Computed values

Within r2SCAN+rVV10, LiAgAl2Te4 in No. 82 is found to have an energy offset between the first and second valence bands of 0.05 eV.
Within r2SCAN+U, Ba3CaPu2O9 in No. 150 is found to have an atomic volume of 16.4 Å3/atom.
Within r2SCAN meta-GGA, LiY2Ti2O5S2 in No. 71 is found to have a modulus of elasticity in shear of 72.5 GPa, an E-modulus of 185 GPa, a Poisson ratio of 0.28, a crystallographic density D_x of 4.21 g/cm3, a K of 135 GPa and a Ranganathan–Ostoja-Starzewski anisotropy index of 0.44.
Ni3Zn2Ge in No. 164 was studied in r2SCAN meta-GGA, where its Re(ε) at 633 nm equals -2.5 and its dielectric loss factor ε″ at 633 nm wavelength equals 11.
Cs2RbMgH5 in No. 71 was studied in r2SCAN meta-GGA, where its effective mass of electrons along the crystallographic a axis equals 0.47 m_e, its effective electron mass in the b direction equals 0.52 m_e and its electron mass parallel to the c-axis equals 0.86 m_e.
K2Tl2MnO6 in C2/m was studied in r2SCAN meta-GGA, where its calculated minimum vertical gap between the valence and conduction bands equals 1.61 eV and its calculated electronic band gap E_g with SOC included equals 1.60 eV.
Within r2SCAN meta-GGA, Fe5Pd6Cu in Immm is found to have a partial DOS of Fe 3d states at E_F per eV and Fe atom of 0.62, a partial DOS of Pd 4d states at E_F per eV and Pd atom of 0.19 and a partial DOS of Cu 3d states at E_F per eV and Cu atom of 0.15.
Ra2CuWO6 in No. 139 was studied in HSE06 hybrid DFT, where its calculated electronic band gap equals 3.39 eV.
Within HSE06 hybrid DFT, LaBr2Cl in No. 11 is found to have a calculated electronic band gap of 4.82 eV.
CrCmPoO6 in P-31c was studied in r2SCAN meta-GGA, where its Bader volume averaged over Cr sites equals 7.2 Å3, its average QTAIM atomic volume of Cm equals 17.8 Å3, its Bader volume averaged over Po sites equals 12.7 Å3 and its Bader volume averaged over O sites equals 14.0 Å3.
Within r2SCAN shifted to the HSE06 gap, LaCuNb2O7Cl in No. 123 is found to have a RI at 589 nm (polarization ⊥ c) of 2.33 and a real part of the refractive index for E ∥ c at 589 nm of 2.29.
Within r2SCAN meta-GGA, V4Ru5Ga in No. 123 is found to have an unscreened Drude ħω_p of 3.83 eV, a smallest principal Drude plasma energy ħω_p of 1.63 eV, a lowest plasmon frequency of 12.95 eV, a solar absorptance at zero transmittance of 39 %, a luminous transmittance of a 10 nm thick film of 10 % and a hyperbolic spectral bandwidth Δ(ħω) of 0.00 eV.
Within r2SCAN meta-GGA, Zr6RuZn in No. 139 is found to have a nearest-neighbour Zr–Ru distance of 2.86 angstrom, a nearest-neighbour Zr–Zn distance of 2.86 angstrom and a NN Zr–Zr separation of 3.15 angstrom.
Sr3B2N4 in No. 19 was studied in r2SCAN meta-GGA, where its atomic volume equals 16.3 Å3/atom.
YCu2Zn10 in No. 69 was studied in r2SCAN meta-GGA, where its heat of formation equals -0.22 eV/atom.
Within r2SCAN+rVV10, C9H6Cl4N4O2 in No. 2 is found to have an electron effective mass m* of 5.90 m_e.